DFT results

Crystal & Space group & Case & Method & Ta displacement from the ideal lattice site [Å] \\
\hline
3C-SiC & F-43m & Ta on Si's site, charge +1 & DFT (r2SCAN) & 0.00 \\